Computed values

Formula & Symmetry & Case & Method & Remark & Defect formation energy [eV] \\
\hline
FeAl2 & Fd-3m & neutral Fe vacancy, 24-atom cell, Al-rich & HSE06 & doubtful: it includes the strain energy of another functional's geometry & -3.05 \\
MgTa3Fe8 & P3m1 & neutral Mg-on-Ta antisite defect (next to 12 Fe, 1 Mg and 3 Ta), 36-atom cell, from the pure elements & MACE-MPA-0 (machine-learned potential) & - & 1.11 \\
Ti3Ta2Ru4Co & P4mm & neutral Ti-on-Ta antisite defect (site 1 of 2), 40-atom cell, from the pure elements & r²SCAN & - & -1.04 \\
Sc2CrSbO8 & Cmmm & neutral interstitial Li, 24-atom cell, from the pure elements & PBEsol & - & -2.84 \\